Simulation summary

At the PBE0-D3(BJ) on r2SCAN+rVV10 geometries level, one H2O molecule in GeSe glass (remark: not checked against measurements; a learned potential made the glass) shows a median over 5 cells of the minimum solution energy (relative to the free gas, negative if bound) of -0.49 eV.